{"compound": "reaction AlH(Cp)* → Al(Cp)* + H* on Al/Cu-terminated η2-CuAl(001) (axes b < c < a)", "method": "RPBE//rev-vdW-DF2", "intrinsic activation energy of the surface step, from the adsorbed reactant [eV]": 0.21}